The reaction [C4H9S]* + HfCp(OMe)3 → OMe* + [C4H9S]Hf(C5H5)(OMe)2 (HfCp(OMe)3 = (cyclopentadienyl)trimethoxohafnium) at a full inhibitor layer of butanethiol (bound by BuSH + OH* → C4H9S* + H2O; 3.3 per nm²), less one molecule per cell, on amorphous HfO2 with 6.7 OH per 100 Å² of surface (1.19 nm² of surface per supercell) was studied in ωB97M-V//r2SCAN+rVV10 (remark: not checked against measurements; one patch of a glass that a learned potential made), where its reaction energy from the separated reactants to the separated products equals 1.37 eV.
Within transition-state theory on optB88-vdW//r2SCAN+rVV10, the reaction Mo(PhEt)2 → Mo(PhEt)* + PhEt (Mo(PhEt)2 = bis(ethylbenzene)molybdenum) on O-terminated TiN(111) with 1 ML O on the sites of the next N layer and H on 1/3 of the O atoms (A = 1.62 nm², P = 10 Pa) (remark: r2SCAN+rVV10 missed its lab check on sticking probabilities; from a constrained structure, not a true saddle; its electronic state is in doubt; with estimated vibrations) is found to have a log10 of the net rate per site in s⁻¹ at 150 °C, for this reaction in the absence of competing ones of -20.7, a log10 of the net rate per site in s⁻¹ at 250 °C, for this reaction in the absence of competing ones of -15.3, a log10 of the net rate per site in s⁻¹ at 350 °C, for this reaction in the absence of competing ones of -13.0 and a log10 of the net rate per site in s⁻¹ at 450 °C, for this reaction in the absence of competing ones of -11.3.
Within transition-state theory on optB88-vdW//r2SCAN+rVV10, the reaction SiH(NMe2)3 → Si(NMe2)3* + H* (SiH(NMe2)3 = tris(dimethylamino)silane) at a full inhibitor layer of aniline (bound by aniline → C6H6N* + ½ H2; 2.7 per nm²) on W (110), bare (A = 1.48 nm², P = 10 Pa) (remark: not checked against measurements; with estimated vibrations) is found to have an Arrhenius E_a of the reaction from the adsorbed state at 250 °C of 1.75 eV, a decadic logarithm of the rate coefficient in s⁻¹ for reaction out of the adsorbed state at 250 °C of -6.5, a log k_b (base 10, backward reaction, s⁻¹) at 250 °C of -4.2 and a decadic logarithm of the reaction probability per incident molecule at 250 °C of -16.4.
The reaction Ru(PhEt)(Et-chd) → Ru(PhEt)* + Et-chd (Ru(PhEt)(Et-chd) = (1-ethyl-1,4-cyclohexadiene)(ethylbenzene)ruthenium) at a full inhibitor layer of bis(dimethylamino)dimethylsilane (bound by SiMe2(NMe2)2 + H* → SiC4H12N* + C2H7N; 0.7 per nm²) on methylated amorphous SiO2 as a model for SiOCH, with 2.8 Si–CH3 nm⁻² and 1.4 OH nm⁻² (A = 1.45 nm², P = 10 Pa) was studied in transition-state theory on optB88-vdW//r2SCAN+rVV10 (remark: not checked against measurements; a spectator ligand has slipped on or left its metal; no saddle was found; one patch of a glass that a learned potential made; the products lie above the transition state; the slab may have a lower form; with estimated vibrations), where its log10 of the net rate per site in s⁻¹ at 150 °C, for this reaction in the absence of competing ones equals -32.8, its log10 of the net rate per site in s⁻¹ at 250 °C, for this reaction in the absence of competing ones equals -25.7 and its log10 of the net rate per site in s⁻¹ at 350 °C, for this reaction in the absence of competing ones equals -20.9.